Simulation summary

Formula	Space group	Method	Energy of formation [eV/atom]
MoAu3	R-3m	hybrid DFT (HSE06)	0.24
WPt4Ag3	I4/mmm	r2SCAN+rVV10	-0.02